Computed values

1. alpha-TeO2 (P41212), interstitial Al, with the pure elements as reservoirs: r2SCAN with HSE06 band edges (remark: a lower state may be missing; not checked against measurements) formation energy ΔE$_{f}$ with the Fermi level at the center of the bandgap -2.81 eV, most stable charge state with the Fermi level at midgap 3 e
2. wurtzite cadmium selenide, phosphorus incorporated on the selenium sublattice, using elemental reference phases for the atomic chemical potentials: rev-vdW-DF2 with HSE06 band edges (remark: not checked against measurements) formation energy ΔE$_{f}$ with the Fermi level at the center of the bandgap 1.95 eV, most stable charge state with the Fermi level at midgap -1 e
3. zinc-blende ZnSe, tantalum incorporated on the zinc sublattice, using elemental reference phases for the atomic chemical potentials: r2SCAN with HSE06 band edges (remark: not checked against measurements) formation energy ΔE$_{f}$ with the Fermi level at the center of the bandgap 2.22 eV, most stable charge state with the Fermi level at midgap 1 e
4. MgZn$_{7}$Se$_{8}$ (F$\bar{4}$3m, no. 216), lanthanum incorporated on the magnesium sublattice, ordered alloy, chemical potentials referenced to the elemental phases: rev-vdW-DF2 with HSE06 band edges (remark: not checked against measurements) formation energy ΔE$_{f}$ with the Fermi level at the center of the bandgap -0.16 eV, most stable charge state with the Fermi level at midgap 1 e
5. α-aluminum fluoride (R$\bar{3}$c, no. 167), interstitial cobalt atom, using elemental reference phases for the atomic chemical potentials: HSE (remark: a lower state may be missing; a hybrid suits this metal reservoir poorly; not checked against measurements) formation energy ΔE$_{f}$ with the Fermi level at the center of the bandgap 2.02 eV, most stable charge state with the Fermi level at midgap 2 e, formation energy at the VBM for charge state +2 -8.51 eV, formation energy at the VBM for charge state +1 -3.05 eV, formation energy at the VBM for charge state -1 14.76 eV, formation energy at the VBM for charge state -2 25.18 eV
6. rhombohedral Sb2Te3 (R-3m), B on Sb's site, with the pure elements as reservoirs: rev-vdW-DF2 with HSE06 band edges (remark: an unsure finite-size correction; not checked against measurements) formation energy ΔE$_{f}$ with the Fermi level at the center of the bandgap 1.97 eV, most stable charge state with the Fermi level at midgap 0.00 e
7. zinc-blende GeSi, beryllium incorporated on the silicon sublattice, using elemental reference phases for the atomic chemical potentials: HSE (remark: not checked against measurements) formation energy ΔE$_{f}$ with the Fermi level at the center of the bandgap 1.04 eV, most stable charge state with the Fermi level at midgap -2 e, formation energy at the VBM for charge state -1 1.70 eV, formation energy at the VBM for charge state -2 2.14 eV
8. cubic Y2O3 (Ia-3), Ir on Y's site, on the 8a site with 6 O neighbours at a mean 2.28 Å, with the pure elements as reservoirs: r2SCAN with HSE06 band edges (remark: not checked against measurements) formation energy ΔE$_{f}$ with the Fermi level at the center of the bandgap 9.09 eV, most stable charge state with the Fermi level at midgap 0.00 e
9. BN (F-43m), H on N's site, with the pure elements as reservoirs: r2SCAN with HSE06 band edges (remark: not checked against measurements) formation energy ΔE$_{f}$ with the Fermi level at the center of the bandgap 7.16 eV, most stable charge state with the Fermi level at midgap 2 e
10. zinc-blende InP (F-43m), interstitial Cl, with the pure elements as reservoirs: r2SCAN+rVV10 with HSE06 band edges (remark: a lower state may be missing; not checked against measurements) formation energy ΔE$_{f}$ with the Fermi level at the center of the bandgap 0.99 eV, most stable charge state with the Fermi level at midgap 1 e
11. wurtzite zinc oxide, nitrogen incorporated on the oxygen sublattice, using elemental reference phases for the atomic chemical potentials: r2SCAN with HSE06 band edges (remark: not checked against measurements) formation energy ΔE$_{f}$ with the Fermi level at the center of the bandgap 4.76 eV, most stable charge state with the Fermi level at midgap 0.00 e
12. 2H-tungsten diselenide, arsenic incorporated on the tungsten sublattice, using elemental reference phases for the atomic chemical potentials: r2SCAN+rVV10 with HSE06 band edges (remark: not checked against measurements) formation energy ΔE$_{f}$ with the Fermi level at the center of the bandgap 4.22 eV, most stable charge state with the Fermi level at midgap -1 e
13. ZnInGaO4 (R3m), Si on Zn's site, with the pure elements as reservoirs: HSE (remark: not checked against measurements) formation energy ΔE$_{f}$ with the Fermi level at the center of the bandgap -5.19 eV, most stable charge state with the Fermi level at midgap 2 e, formation energy at the VBM for charge state +2 -8.22 eV
14. sinoite (disilicon dinitride oxide), lead incorporated on the silicon sublattice, using elemental reference phases for the atomic chemical potentials: rev-vdW-DF2 with HSE06 band edges (remark: not converged with the cell's size; not checked against measurements) formation energy ΔE$_{f}$ with the Fermi level at the center of the bandgap 7.07 eV, most stable charge state with the Fermi level at midgap 0.00 e
15. c-indium oxide, nickel incorporated on the indium sublattice, Wyckoff site 8a, coordination number 6 with O ligands, mean distance 2.18 Å, each chemical potential equal to the energy per atom of the pure element: HSE (remark: a hybrid suits this metal reservoir poorly; not checked against measurements) formation energy ΔE$_{f}$ with the Fermi level at the center of the bandgap 2.42 eV, most stable charge state with the Fermi level at midgap 0.00 e, formation energy at the VBM for charge state +1 1.37 eV, formation energy at the VBM for charge state 0 2.42 eV, formation energy at the VBM for charge state -1 3.86 eV
16. Al7BN8 (Cm), H on N's site, an ordered alloy, on the 2a site with 1 B + 3 Al neighbours at a mean 1.83 Å, with the pure elements as reservoirs: HSE (remark: not checked against measurements) formation energy ΔE$_{f}$ with the Fermi level at the center of the bandgap 3.54 eV, most stable charge state with the Fermi level at midgap 2 e, formation energy at the VBM for charge state +2 -1.51 eV, formation energy at the VBM for charge state 0 4.28 eV, formation energy at the VBM for charge state -1 8.88 eV, formation energy at the VBM for charge state -2 13.67 eV